Calculated properties

When an intermediate in the gas-phase ligand-exchange reaction YCl3 + Al(C2H5)3 → Y(C2H5)Cl2 + Al(C2H5)2Cl (on the singlet surface, new bonds made with the old ones still present) is calculated with PBE0-D3(BJ)//ωB97X-D3(BJ) (remark: not checked against measurements), the ΔH_298 with respect to the isolated reactants is -150.7 kJ/mol. When V,N-codoped polar orthorhombic ZrO2 (Pca2₁) with V on 3.12% of cation sites and N on 1.56% of anion sites (fully relaxed, single Zr31VO63N SQS) is calculated with r²SCAN+rVV10, the effective coordination number of N is 1.0 and the mean bond length around N is 1.642 Å. When an ordered monolayer of the phosphonic acid C11H25O4P (R-PO(OH)2 → RPO3H* + H*, R = 11-hydroxyundecyl, H* on a surface anion) on bare ZnO(10-10) in the wurtzite structure (2.39 molecules/nm², 2 per cell) is calculated with rev-vdW-DF2 (remark: this kind of calculation missed its lab check; such tilts were far too large; protons moved, so the layer isn't quite the equation's product), the mean chain tilt from the substrate normal is 64 °. When a substitutional N impurity at the O site in o-hafnia (space group Pca21, #29) (O site with Hf coordination number 3 and average bond distance 2.10 Å, supercell moment 1 μB for charge +4, 0 μB for charge +3) is calculated with DFT-HSE06 (remark: it has rearranged away from the named sites; one charge is never the lowest (negative U)), the charge-state transition level (3+/4+) referenced to the VBM is 0.93 eV and the charge-state transition level (3+/4+) under the CBM is 5.16 eV. We ran DFT-PBEsol on Mn_1 on Ta(100) (remark: the same calculation in r2SCAN+rVV10 missed its lab check on barriers; functionals disagree on its spin) and found that its hopping barrier along the easiest diffusion direction is 1.238 eV. When Ga on Ti's site in Pb2ZrTiO6 (space group R3m) is calculated with DFT-r2SCAN, the unpaired-spin count for q = +1 is 0.0, the unpaired-spin count for q = 0 is 1 and the unpaired-spin count for q = -1 is 0.0. We ran r²SCAN+rVV10 on single Sr atom on free-standing monolayer 1H-MoTe2 with one Te of the top layer substituted by O (adsorption site on approach from below) and found that its electrons lost by Sr according to Bader charge analysis is 1.08 e, its Hirshfeld magnetic moment of Sr is 0.59 Bohr magnetons, its net spin moment is 2 Bohr magnetons and its distance of closest approach between Sr and Te atoms is 3.22 Å. When the Si–C complex (Si_Al–C_N) in wurtzite aluminum nitride (charge +1, spin 1/2, about Cs symmetry, nucleus: Al with 3 N at 1.87 to 1.91 Å and 1 C at 1.99 Å, 1.99 Å from the atom with the most spin, mean of 2 alike) is calculated with DFT-HSE06 (remark: the isotropic part lacks core polarization), the smallest-magnitude principal value of the ²⁷Al hyperfine tensor is -9.86 MHz, the intermediate-magnitude principal component of A(²⁷Al) is -19.9 MHz and the ²⁷Al principal hyperfine constant A_ii (largest in magnitude) is -21.0 MHz.